At the HSE level, Cd_{Zn} in BeZnSi2P4 (I-4) (substitution level 1/5) shows a calculated largest energy gap near the Fermi level of 2.009 eV and a calculated HOMO-LUMO gap of 2.009 eV. At the HSE level, Cu4MnSi2S7 (P1) shows a calculated largest energy gap near the Fermi level of 2.562 eV, a calculated HOMO-LUMO gap of 2.562 eV and a largest on-site spin moment of 4.462 μB. At the HSE level, 4H-germanium carbide shows a calculated largest energy gap near the Fermi level of 3.018 eV and a calculated HOMO-LUMO gap of 3.018 eV. According to HSE, S substituting for Cl in CsClF2 (C2/m) (1 in 8) (remark: doubtful) has a calculated largest energy gap near the Fermi level of 2.009 eV.